Calculated properties

Compound	Case	Method	Remark	Final-state (screening) contribution to the Ge 2p binding energy shift relative to the same atom in the defect-free structure [eV]
SiO₂/Si₀.₇₅Ge₀.₂₅(001) system with the in-plane lattice parameter fixed to that of Si	Ge atom (bonded to 3 Si at 2.40 to 2.55 Å; 2.0 Å from the defect's centre; 7.3 Å into the Si0.75Ge0.25 from the interface) at a Ge vacancy (charge 0; 6.3 Å into the Si0.75Ge0.25 from the interface) in a stack	PBEsol ΔSCF on HSE06 geometries	atoms' shifts narrowly missed their lab check; one small model of the interface; the alloy is an ordered stand-in	-0.30